Computed values

- CsPbInBr6 (P312): DFT (PBEsol) volume 41 Å³/atom